{"compound": "Mg2TiSiO6", "space_group": "R3", "method": "HSEsol", "remark": "doubtful: it includes the strain energy of another functional's geometry", "ΔH_mix relative to MgTiO₃ (R3̄) and MgSiO₃ (R3̄) [meV atom⁻¹]": 30.43}